Crystal  Symmetry  Functional  Result  experiment
MoYCa₂O₆  P2₁/c  r²SCAN+U  ΔE_f -3.08 eV atom⁻¹  -
RhNiFe₆  P4/mmm  r2SCAN  ΔE_f -0.10 eV atom⁻¹  -
Nb₂Fe₅O₁₂  R3  r²SCAN+rVV10  magnetic moment per atom 0.21 μB per atom  -
iron trichloride  C2/c  r²SCAN+U+rVV10  crystallographic density D_x 2.78 g/cm³; energy relative to competing phases 62 meV atom⁻¹  FeCl3 (molysite, R-3): density = 2.9 g/cm³ (measured specific gravity)
Ir₃Ru₅Y₄B₈  C2  PBE  bulk modulus B 188 GPa  -
MnLa₂H₆  Fm3̄m  r2SCAN  ΔE_f -0.53 eV atom⁻¹  -
magnesium tetraphosphide  P2₁/c  r²SCAN+rVV10  magnetic moment per atom 0.00 μB per atom  -
cobalt fluoride hydroxide  Pmn2₁  r2SCAN  magnetic moment per atom 0.00 μB per atom  -